HSE06 run on HfO2 in #29, Ta–H complex (Ta(Hf)–H(i)), charge -3, spin 1/2, about C1 symmetry, nucleus: Ta with 1 H at 1.79 Å and 6 O at 2.11 to 2.35 Å, part of the defect and with the most spin (remark: the electron may be partly the host's own) finished: net spin on the atom (in its Voronoi cell) = 0.660 electrons, net s spin on the atom (in its PAW sphere) = 0.108 electrons, net d spin on the atom (in its PAW sphere) = 0.636 electrons, net f spin on the atom (in its PAW sphere) = 0.001 electrons
DD-PBE0 on HSE06 geometries run on zinc-blende GaP in #216, S–vacancy complex (S(P)–V(Ga)), charge 0, spin 1, about C3v symmetry, nucleus: Ga with 4 P at 2.36 to 2.37 Å, 4.63 Å from the atom with the most spin, mean of 3 alike finished: net spin on the atom (in its Voronoi cell) = -0.001 electrons
DD-PBE0 on HSE06 geometries run on diamond cubic Si in #227, S–Sb complex (S(Si)–Sb(Si)), charge 0, spin 1/2, about C3v symmetry, nucleus: Si with 4 Si at 2.36 to 2.37 Å, 5.87 Å from the atom with the most spin, mean of 6 alike (remark: the cell is far too small for this state) finished: net spin on the atom (in its Voronoi cell) = 0.008 electrons
DD-PBE0 on HSE06 geometries run on 4H-SiC, Cl replacing C adjacent to vanadium replacing Si, 4H polytype, charge -1, spin 3/2, on the hexagonal site of C and the hexagonal site of Si, about Cs symmetry, nucleus: Si with 4 C at 1.85 to 1.90 Å, 2.78 Å from the atom with the most spin, mean of 2 alike finished: net spin on the atom (in its Voronoi cell) = 0.067 electrons
PBEsol on HSE06 geometries run on hafnon (HfSiO4), Si–H complex (Si(Hf)–H(i)), charge 0, spin 1/2, about C1 symmetry, nucleus: Hf with 8 O at 2.07 to 2.27 Å, 6.97 Å from the atom with the most spin (remark: this charge is never the stable one) finished: net spin on the atom (in its Voronoi cell) = 0.001 electrons
DD-PBE0 on HSE06 geometries run on rutile SnO2 in P42/mnm, Cr on Sn's site, charge +1, spin 1/2, about D2h symmetry, nucleus: Sn with 6 O at 2.05 to 2.15 Å, 3.69 Å from the atom with the most spin, mean of 4 alike (remark: the ground state is unsure) finished: net spin on the atom (in its Voronoi cell) = 0.001 electrons
r²SCAN on HSE06 geometries run on hexagonal La2O3, N–vacancy complex (N(O)–V(La)), charge -3, spin 1/2, on the O site with 6 La at a mean 2.73 Å, about C1 symmetry, nucleus: O with 3 La at 2.28 to 2.31 Å, 3.44 Å from the atom with the most spin, mean of 2 alike finished: net spin on the atom (in its Voronoi cell) = 0.012 electrons
PBEsol on HSE06 geometries run on hexagonal BN, Al–Si complex (Al(B)–Si(B)), at the measured lattice, charge 0, spin 1/2, about C1 symmetry, nucleus: Si with 3 N at 1.68 to 1.71 Å, part of the defect and with the most spin finished: net spin on the atom (in its Voronoi cell) = 0.550 electrons